Calculated properties

According to HSE06-D3(BJ)//r2SCAN+rVV10, the etch step (*Si)GeBr3 + Br(g) → *Si• + GeBr4(g) (Br• breaking the last Ge-Si back bond, from the Ge side) on Si(111), with one H on each top Si atom (1.15 nm² cell) (remark: this method missed its lab check on barriers; a barrierless path may exist; semilocal DFT tends to lower or remove radicals' barriers; the saddle covers only a later part of the step; the saddle covers only part of the step) has an activation energy of the reverse reaction, measured from the adsorbed products of 0.83 eV.